## Mn5Fe3 (R32)
optB88-vdW results
calculated bandgap: 0.00 eV

## LaY4Cu (P4/mmm)
HSEsol+SOC results
calculated bandgap: 0.00 eV